{"formula": "CsBrF6", "sg": "R-3m", "case": "+2.25% biaxial strain in the (11-20) plane, other dimensions held", "xc": "HSE06", "theoretical band gap [eV]": 5.3}